{"formula": "the gas-phase reaction TiCp2I2 → TiCp2I + I", "xc": "PBE0-D3(BJ)", "Ti-I distance to the leaving ligand in the reactant [Å]": 2.738, "total Wiberg-Mayer bond order to the leaving ligand": 0.81, "relaxed force constant of the bond that breaks [N/m]": 90, "Bader charge on the leaving ligand in the reactant [e]": -0.54, "electronic dissociation energy to unrelaxed fragments [kJ/mol]": 250}